Within r2SCAN+D4+SOC, CsRbMgCdP₂ [Pmm2, no. 25] is found to have a mixing enthalpy with respect to P4mm CsRbMg₂P₂ and P4mm CsRbCd₂P₂ of -6.068 meV per atom.